Computed values

We ran r2SCAN on the (110) Mo4W2Ta surface (I4mm, tetragonal) (6.7 Å thick film) and found that its surface energy is 3.3 J/m^2.
When the (110) AuNb8 surface (I4/mmm, tetragonal) (20.5 Å thick film) is calculated with LDA (remark: doubtful: it includes the strain energy of another functional's geometry), the surface energy is 2.9 J/m^2.
When the (100) Bi3InTe4 surface (I4/mmm, tetragonal) (12.8 Å thick film) is calculated with PBEsol, the surface energy is 0.2 J/m^2.
We ran vdW-DF3-opt1 on the (100) AuMgBa surface (P4/nmm, tetragonal) (13.4 Å thick film) (remark: doubtful: it includes the strain energy of another functional's geometry) and found that its surface energy is 0.7 J/m^2.
When the (100) ordered In0.2Al0.8Sb surface (I-4, tetragonal) (19.7 Å thick film) is calculated with PBEsol, the surface energy is 0.8 J/m^2.
We ran r²SCAN+D3(BJ) on the (100) YBa2O3F surface (P4/nmm, tetragonal) (8.7 Å thick film) and found that its surface energy is 0.8 J/m^2.
When the (10-10) surface of Sc2Zr3N4 (P-3m1) (5.6 Å film) is calculated with PBEsol, the surface energy is 2.7 J/m^2.
When the (010) CrCu2Na2Te4 surface (C2/m, monoclinic) (7.9 Å thick film) is calculated with r²SCAN+rVV10, the surface energy is 0.6 J/m^2.
We ran SCAN+rVV10 on the (110) surface of Co2AlSi (P4/mmm) (7.6 Å film) (remark: doubtful: it includes the strain energy of another functional's geometry) and found that its surface energy is 2.5 J/m^2.
When the (110) Fe2MoV surface (P4/mmm, tetragonal) (7.7 Å thick film) is calculated with optB86b-vdW (remark: doubtful: it includes the strain energy of another functional's geometry), the surface energy is 3.1 J/m^2.
When the (001) ordered Ge0.5Si0.5O2 surface (P-421m, tetragonal) (11.2 Å thick film) is calculated with LDA (remark: doubtful: it includes the strain energy of another functional's geometry), the surface energy is 3.0 J/m^2.
When the (10-10) Zn3CuAu2Sc3 surface (P-62m, hexagonal) (12.2 Å thick film) is calculated with r²SCAN+SOC (remark: doubtful: it includes the strain energy of another functional's geometry), the surface energy is 1.6 J/m^2.
We ran r2SCAN on the (110) SnSrO3 surface (Cmcm, orthorhombic) (12.2 Å thick film) and found that its surface energy is 1.2 J/m^2.
We ran mBEEF on the (100) surface of NbWMo4 (Cmm2) (6.3 Å film) (remark: doubtful: it includes the strain energy of another functional's geometry) and found that its surface energy is 3.4 J/m^2.
We ran AM05 on the (110) surface of Sc2PdAg (Fm-3m) (4.7 Å film) and found that its surface energy is 1.3 J/m^2.
When the (11-20) surface of MgCrF6 (P312) (7.2 Å film) is calculated with PBEsol, the surface energy is 0.9 J/m^2.
We ran HISS on the (10-10) BiSn2Cu3 surface (P63/mmc, hexagonal) (3.6 Å thick film) (remark: doubtful: it includes the strain energy of another functional's geometry) and found that its surface energy is 0.5 J/m^2.
We ran WC on the (110) In5Y4Sr surface (P4/mmm, tetragonal) (5.3 Å thick film) (remark: doubtful: it includes the strain energy of another functional's geometry) and found that its surface energy is 1.0 J/m^2.
We ran WC on the (001) In2Sc4O surface (I4/mmm, tetragonal) (22.6 Å thick film) (remark: doubtful: it includes the strain energy of another functional's geometry) and found that its surface energy is 0.8 J/m^2.
We ran r²SCAN+SOC on the (100) ordered Hg0.6Zn0.4Te surface (I-4m2, tetragonal) (6.7 Å thick film) (remark: doubtful: it includes the strain energy of another functional's geometry) and found that its surface energy is 0.2 J/m^2.
We ran PBEsol on the (001) AgAu surface (Pmma, orthorhombic) (5.0 Å thick film) and found that its surface energy is 0.9 J/m^2.
We ran rev-vdW-DF2 on the (10-10) Rh3Y2Mg surface (P-3m1, trigonal) (8.1 Å thick film) (remark: doubtful: it includes the strain energy of another functional's geometry) and found that its surface energy is 1.7 J/m^2.
We ran HSE06 on the (110) LiCsSeO4 surface (F-43m, cubic) (5.8 Å thick film) and found that its surface energy is 0.2 J/m^2.
We ran HSE06 on the (100) LaBS3 surface (P21/m, monoclinic) (20.1 Å thick film) and found that its surface energy is 0.2 J/m^2.